| Formula | Case | Theory | Remark | Quadrupole coupling eQVzz/h of ⁴⁷Ti [MHz] |
|---|---|---|---|---|
| tetragonal strontium titanium oxide | substitutional Mo impurity at the Ti site, charge 0, spin 1, about C4h symmetry, nucleus: Ti with 6 O at 1.93 to 2.00 Å, 3.93 Å from the atom with the most spin, mean of 4 alike | r²SCAN on HSE06 geometries | not checked against measurements; some of the distortion may be the host's own | 4.24 |
| anatase titania | substitutional vanadium impurity at the Ti site, charge 0, spin 1/2, about Cs symmetry, nucleus: Ti with 6 O at 1.90 to 1.99 Å, 3.77 Å from the atom with the most spin, mean of 2 alike | DD-PBE0 on HSE06 geometries | not checked against measurements | 6.84 |